First-principles data

Task: estimate the r²SCAN result for LiTaF6 (lithium hexafluorotantalate) (No. 148).
Answer: high-frequency dielectric constant ε_∞ 2.13, frequency of the lowest Γ-point optical mode 81 cm-1 and frequency of the highest optical mode at the Γ point (LO–TO splitting included) 702 cm-1

Q: What does r²SCAN give for BeBr3K (No. 71)?
A: The high-frequency dielectric constant ε_∞ is 2.83.

Q: What does r2SCAN+rVV10, from the optical spectrum give for AsCdPd5 (No. 123)?
A: The free-carrier plasma frequency ω_p is 4.90 eV.

Q: What does r2SCAN+rVV10 give for CsCu3S3 (No. 189)?
A: The ρ is 3.20 g/cc, the cohesion energy is 3.64 eV per atom and the DOS(E_F) is 0.483 per eV per atom.

Task: estimate the r²SCAN result for BeCu2Li3 (No. 123).
Answer: ρ 3.21 g/cc, E_hull (compound itself excluded from the hull) 49 meV atom⁻¹, cohesion energy 2.72 eV per atom and DOS(E_F) 0.34 per eV per atom

Q: What does PBEsol with the coupling to phonons give for AgAuPd2 (No. 139)?
A: The Sommerfeld constant γ is 5.15 mJ/(mol K²).

Q: What does r2SCAN+rVV10 with independent particles and HSE06's gap give for Hg2TaOF4 (P-1)?
A: The ε_∞ (IPA) is 5.36, the spread of the absorption onset energy E_onset between polarisations is 1.30 eV, the photovoltaic efficiency limit for an absorber thickness of 500 nm is 10.5 % and the α at λ = 589 nm is 0.00 per μm.

Q: What does isotropic Eliashberg theory in r2SCAN give for L12 scandium trialuminide (No. 221)?
A: The r2SCAN-based critical temperature within the isotropic Migdal–Eliashberg formalism is 0.0 K.

Task: estimate the r2SCAN+rVV10 result for I4PbSr (No. 13).
Answer: ρ 5.26 g/cc, E_hull (compound itself excluded from the hull) 45 meV atom⁻¹ and cohesion energy 3.10 eV per atom

Task: estimate the r²SCAN result for CsRhS2 (No. 166).
Answer: V/N 22 Å³ per atom

Task: estimate the r2SCAN+U result for Mn2O3Zn (No. 44).
Answer: largest site-resolved magnetic moment 3.99 μ_B, volume magnetization μ_0M 0.00 T and energy by which FM order is favored over the best competing order -125 meV per magnetic atom

Task: estimate the Boltzmann equation in PET-MAD, on a structure that the potential relaxed and DFT didn't result for CsIn3Sc2Te8 (No. 12) (temperature: 300).
Answer: off-diagonal share of the lattice thermal conductivity at room temperature in an MLIP-based BTE calculation 29 %, 4ph share of the total scattering rate of heat-carrying phonons at room temperature (phonon BTE with an ML potential) 14 % and MFP below which phonons contribute 50% of κ_lat at room temperature (ML potential, BTE) 3.2 nm